Computed values

An O atom (bonded to 2 In and 2 Zn; 3.51 Å from the defect) at interstitial H (charge -1; as a hydroxyl; nearest metals In at 2.6 Å, Zn at 2.6 Å, Ga at 3.0 Å, Ga at 3.0 Å and Ga at 3.1 Å) in a-InGaZnO4 (low density, 5.24 g/cc) was studied in LAK on r²SCAN geometries (remark: such values missed their lab check; a learned potential made the glass; metals trap two of the electrons, and in HSE06 such forms are almost never as stable as charge +1), where its ¹⁷O quadrupole coupling constant (C_Q) equals -1.65 MHz.